DFT results

Formula & Space group & Case & Theory & Remark & Result \\
\hline
vacancy-compensated Be-doped Pca2₁ ZrO$_{2}$, Be on 9.38% of cation sites and vacancies on 4.69% of O sites & - & fully relaxed, one Zr$_{29}$Be$_{3}$O$_{61}$ special quasirandom structure (SQS), single-domain, x_1 along the long axis and x_3 along P, with P referenced to fluorite & r2SCAN+rVV10 & not checked against measurements; a more distorted form of the stress-free polar phase is lower & piezoelectric constant e33 -0.04 C/m²; piezoelectric constant e31 -0.07 C/m²; piezoelectric constant e32 -0.44 C/m²; piezoelectric constant e15 0.11 C/m²; piezoelectric constant e24 0.59 C/m² \\
amorphous Si$_{3}$N$_{4}$ with 4.3×10¹⁴ cm⁻² NH$_{2}$ and 4.3×10¹⁴ cm⁻² NH & - & reaction N-H* + Ru(EtCp)2 → N-Ru(EtCp)* + EtCpH (Ru(EtCp)2 = bis(ethylcyclopentadienyl)ruthenium) at a full inhibitor layer of trichloro(propyl)silane (bound by Si(nPr)Cl3 + H* → SiC3H7Cl2* + HCl; 2.6 per nm²), less one molecule per cell,, 1.16 nm² supercell & ωB97M-V//r2SCAN+rVV10 & not checked against measurements; its edge-sharing tetrahedra may be unusually reactive; one patch of a glass that a learned potential made; the slab has a lower form & transition-state energy (relative to the separated reactants) 3.05 eV; activation barrier (from the adsorbed state) 3.94 eV; shift of the transition-state energy by the inhibitor (inhibited less uninhibited surface, each at its best site) 1.07 eV; reaction energy (from the separated reactants to the adsorbed products) 2.11 eV; reaction energy (from the separated reactants to the separated products) 2.34 eV \\
normal Hf-O bond near the interface of a-HfO$_{2}$ on a-In$_{2}$O$_{3}$ & - & 1.5 Å into the amorphous HfO2 from interface 2, total charge 0, reaction: Hf-O + H2O → Hf-OH + H-O & HISS & one path at one site in one model; the bonds that change differ from those named; not checked against measurements & forward barrier 0.96 eV; reverse barrier 0.30 eV; reaction energy (final less initial state) 0.66 eV \\
oxygen adatom on oxygen-precovered molybdenum (110) (10.7 × 10¹⁴ preadsorbed atoms/cm²) & - & surface cell area 1.12 nm² & rev-vdW-DF2 & the layer has a lower arrangement that the search missed & shortest bond from adsorbate O to surface Mo 1.98 Å \\
(101) face of alpha-cristobalite SiO$_{2}$ with 2.4 O-bound trimethylsilyl groups and 2.4 OH groups per square nanometre & - & O atom (in C2HF3O2; bonded to C, and to Si of the surface) of reacted CF3COOH (turned into C3H4F3O2 (with CH3 from the slab, on Si)), adsorbed at a surface density of 0.61 × 10¹⁴ per cm² & r2SCAN+rVV10 & one of several forms of this termination; other products may be lower & bond length O-C 1.40 Å; bond length O-Si (to the surface) 1.66 Å; height above the adsorbate-free surface's top heavy atom -1.1 Å \\
wurtzite AlN & - & H at an interstitial site (H$_\text{i}$), charge 0, spin 1/2, about C3v symmetry, nucleus: Al with 4 N at 1.88 to 1.90 Å, 3.69 Å from the atom with the most spin, mean of 3 alike & DFT-HSE06 & this charge is never the stable one & quadrupole coupling eQVzz/h of ²⁷Al 1.86 MHz; field-gradient asymmetry η 0.03; net spin on the atom (in its Voronoi cell) 0.004 electrons; net s spin on the atom (in its PAW sphere) 0.001 electrons; net p spin on the atom (in its PAW sphere) 0.001 electrons; net d spin on the atom (in its PAW sphere) 0.001 electrons \\
gas-phase reaction Si(iPr)Cl3 → SiHCl3 + propene & - & - & ωB97M(2)//PBE0-D3(BJ) & not checked against measurements & reaction enthalpy at 298 K 138.5 kJ/mol \\
gaseous ZrMeF2⁻ & - & singlet, anion of: difluoro(methyl)zirconium & PBE0-D3(BJ)//ωB97X-D3(BJ) & - & electronic energy of the triplet relative to the singlet 0.28 eV \\
the gas-phase ion-pair formation e⁻ + CCl2BrI → CCl2I⁺ + Br⁻ + e⁻ & - & - & B2GP-PLYP-D3(BJ)//ωB97X-D3(BJ) & not checked against measurements & thermochemical threshold energy at 0 K 6.70 eV \\
second transition state in the aqueous cleavage of the Si-C bond of Si(OH)3-CH2SiH3 (a cluster model of SiC or SiCO) by HF2⁻ & - & 3 further explicit waters, etchant at 1 mol/L, associative path; at this point: Si-C breaks and 3 H transfers & B3LYP-D4/C-PCM & - & Si-C distance (bond to the leaving group) 2.801 Å; magnitude of the imaginary frequency 302 cm-1 \\
a single Cu adatom on Ir(111) under 3% of biaxial tension & - & - & r2SCAN+rVV10 & not checked against measurements; the program warned about an electronic state & hopping diffusion barrier in the easiest direction 0.166 eV \\
CO* on Al-terminated Al$_{3}$Ti(110) & - & - & RPBE//rev-vdW-DF2 & the same calculation in rev-vdW-DF2 missed its lab check & adsorption energy (negative if bound) -0.80 eV; formation energy (against CH4(g), H2O(g) and H2(g)) 1.92 eV \\
gas-phase reaction [ZnCl(NMe2)]2 → 2 ZnCl(NMe2) & - & - & PBE0-D3(BJ) & not checked against measurements & dissociation enthalpy at 298 K 171.6 kJ/mol; reaction entropy at 298 K and 1 bar 199 J/(mol K) \\
B-Ta$_{2}$O$_{5}$ & - & K atom occupying a Ta lattice site (K$_\text{Ta}$) & DFT-HSE06 & the host's gap is unsure & transition level above valence band (+1/-1) 1.69 eV; transition level below conduction band (+1/-1) 3.07 eV \\
Na and Al co-doped wurtzite ZnO (16.7% and 16.7% of cation sites, respectively) & - & no applied stress, one SQS realization with cell contents Zn$_{32}$Na$_{8}$Al$_{8}$O$_{48}$ & DFT-PBEsol & not checked against measurements; the gap is narrow, which makes responses unsure & electromechanical coupling kt² 7.8 % \\
gaseous SeH(vinyl) & - & name: hydrido(vinyl)selenium & CCSD(T)//ωB97X-D3(BJ) & not checked against measurements & vertical ionization energy 8.74 eV; adiabatic ionization energy 8.65 eV \\
clean Ge(100)-p(2×2) surface with asymmetric dimers & - & S atom (bonded to H and C, and to Ge of the surface) of intact adsorbed EtSH, adsorbed at a surface density of 0.78 × 10¹⁴ per cm² & r2SCAN on r2SCAN+rVV10 geometries & less sure, as electrons probably drifted into a level that the hole pulls down & Bader charge of S (with the core hole, counting its charge) -0.11 e; adsorbate's gain of Bader electrons with the core hole (which overstates the charge transfer) 0.45 \\
clean (100) surface of TiN & - & reaction MoOCl4 → MoOCl3* + Cl*, 1.16 nm² supercell & r2SCAN+rVV10 & not checked against measurements; other bonds change too & reaction energy (from the separated reactants to the adsorbed products) -6.42 eV \\
Nb & Im-3m & interstitial C at the coherent twin boundary on (112), after sliding sideways from the ideal structure & RPBE on r2SCAN geometries & not checked against measurements; may be too low, as whole planes slid; may not be converged with the cell's size & segregation energy (on the lowest site in the fault, negative if bound) -0.006 eV \\
twin boundary in NiSi (MnP-type, twin plane (112)) & - & - & r2SCAN + Landauer transport & this method missed its lab check on pure metals' clean boundaries & specific resistance 2.05 fΩ m²; mean electron reflection probability 54.6 %; Landauer conductance per area 0.2665 ×10¹⁵ S/m² \\
gaseous WOBr & - & 10 Pa in N$_{2}$ diluent (100 Pa) & unimolecular rate theory on PBE0-D3(BJ) & the same calculation in ωB97M-V missed its lab check on main-group rates; spin-orbit coupling is treated only roughly; a ground state's spin is unsure & log10 of an upper bound on the total one-step unimolecular decomposition rate in s⁻¹ (100 °C) -45.7; log10 of an upper bound on the total one-step unimolecular decomposition rate in s⁻¹ (200 °C) -34.0; log10 of an upper bound on the total one-step unimolecular decomposition rate in s⁻¹ (300 °C) -26.5; log10 of an upper bound on the total one-step unimolecular decomposition rate in s⁻¹ (400 °C) -21.2 \\
hydrogenated amorphous silicon carbonitride (SiCN:H) with 39% H (modelled as Si36N22C28H54) & - & one Cl2 molecule, at one cell's lowest site, centred 1.72 Å from the nearest atom of the undisturbed glass, closest contact Cl to N 2.32 Å & rev-vdW-DF2 on r2SCAN+rVV10 geometries & not checked against measurements; the glass is a bond-switching model; for the intact gas, which may also react with the glass & solution energy (from the free gas, negative if bound) -0.52 eV \\
Al(111) with 3.6×10¹⁴ I/cm² on its terrace & - & etch step *AlI + *I → AlI2(g) (the Al is an adatom, and takes I from the terrace), 1.10 nm² surface cell & rev-vdW-DF2//r2SCAN+rVV10 & not checked against measurements; another form of the site takes a further ligand with no barrier; other bonds change too; the saddle may be that of another motion & reverse barrier (from the adsorbed products) 0.29 eV \\
an isolated pair of neutral S and Ru atoms & - & lowest electronic state found, relative to the separate atoms & scalar-relativistic MP2 & not checked against measurements; less sure, as one determinant describes the pair poorly & interaction energy (0.8 Å apart) 279.0 eV \\